Computed values

A neutral magnesium monovacancy in MgNiIn₅ [P4/mmm, no. 123] (28-atom simulation cell) was studied in DFT-r2SCAN, where its near-Fermi-level density of states (DOS, window half-width ≈ 0.4 eV) equals 0.409 states/eV per atom.

Within DFT-r2SCAN, CoCuSn2 [P-6m2] is found to have a near-Fermi-level density of states (DOS, window half-width ≈ 0.4 eV) of 0.669 states/eV per atom.

Within AM05, Li₂Tl [Cmcm, no. 63] is found to have a near-Fermi-level density of states (DOS, window half-width ≈ 0.4 eV) of 0.296 states/eV per atom.

Zinc at the silver position in BaMg₂AgIn [I4mm, no. 107] (dopant: Zn, 20%) was studied in DFT-HSE06, where its near-Fermi-level density of states (DOS, window half-width ≈ 0.4 eV) equals 0.527 states/eV per atom.

Within DFT (LDA), lead at the aluminum position (next to 6 Al, 2 Cu and 6 Ni) in CoNi₃Cu₂Al₆ [Amm2, no. 38] (1-in-12 replacement) is found to have a near-Fermi-level density of states (DOS, window half-width ≈ 0.4 eV) of 0.377 states/eV per atom.

Magnesium at the vanadium position in C15 TaV₂ [Fd3̄m, no. 227] (1-in-16 replacement) was studied in DFT-PBEsol, where its near-Fermi-level density of states (DOS, window half-width ≈ 0.4 eV) equals 1.097 states/eV per atom.

A neutral titanium monovacancy in TiTaCo₂Al₄ [P4mm, no. 99] (32-atom simulation cell) was studied in DFT-r2SCAN, where its near-Fermi-level density of states (DOS, window half-width ≈ 0.4 eV) equals 0.660 states/eV per atom.

HfZr3Pd2 [P4mm] was studied in r²SCAN-L, where its near-Fermi-level density of states (DOS, window half-width ≈ 0.4 eV) equals 0.724 states/eV per atom.

Within r²SCAN+rVV10, Ta substituting for Al (site 2 of 3) in FeAl6 [Cmcm] (1 in 24) is found to have a near-Fermi-level density of states (DOS, window half-width ≈ 0.4 eV) of 0.333 states/eV per atom.

Within DFT (LDA), LaAl [Cmcm, no. 63] is found to have a near-Fermi-level density of states (DOS, window half-width ≈ 0.4 eV) of 0.683 states/eV per atom.

Within MS-B86bl, Y₃Cu₄Si₂Ge₂ [Cm, no. 8] is found to have a near-Fermi-level density of states (DOS, window half-width ≈ 0.4 eV) of 0.232 states/eV per atom.

Within optB86b-vdW, carbon at the nitrogen position in BaCo₂N₂ [I4/mcm, no. 140] (1-in-12 replacement) is found to have a near-Fermi-level density of states (DOS, window half-width ≈ 0.4 eV) of 0.351 states/eV per atom.

Within optB88-vdW, TaRhNi₄ [F4̄3m, no. 216] is found to have a near-Fermi-level density of states (DOS, window half-width ≈ 0.4 eV) of 1.210 states/eV per atom.

Germanium at the gallium position in SrMgZnGa₂ [I4̄m2, no. 119] (1-in-10 replacement) was studied in DFT-r2SCAN, where its near-Fermi-level density of states (DOS, window half-width ≈ 0.4 eV) equals 0.355 states/eV per atom.

Within DFT-HSE06, a neutral gold monovacancy (next to 1 Au and 7 In) in Au₃In₄ [C2/m, no. 12] (28-atom simulation cell) is found to have a near-Fermi-level density of states (DOS, window half-width ≈ 0.4 eV) of 0.345 states/eV per atom.

Niobium at the uranium position in UPd₂Ga [Pnma, no. 62] (dopant: Nb, 25%) was studied in DFT-HSE06, where its near-Fermi-level density of states (DOS, window half-width ≈ 0.4 eV) equals 0.427 states/eV per atom, its spin polarisation near the Fermi level equals 2.90 %, its net spin magnetic moment per cell equals 6.006 μB and its maximum spin magnetic moment on a single atom equals 2.021 μB.